DFT results

At the r2SCAN+rVV10 with HSE06 band edges level, an YSe(100)/AlAs(110) stack, coincidence cell 2 (remark: this method failed a lab check: a barrier's change between two metals on one substrate) shows an electron injection barrier of 0.609 eV and a hole injection barrier of 1.37 eV.